First-principles data

Q: What does optB88-vdW give for a neutral Zn-on-Nb antisite in NbZn2Ga (P4/mmm) (32-atom cell)?
A: The near-Fermi-level density of states (DOS, window half-width ≈ 0.4 eV) is 0.278 states/eV per atom.

Task: estimate the WC result for Hf$_\text{In}$ (site 1 of 2) in InSb-IV (Cmcm) (1 in 12).
Answer: near-Fermi-level density of states (DOS, window half-width ≈ 0.4 eV) 0.375 states/eV per atom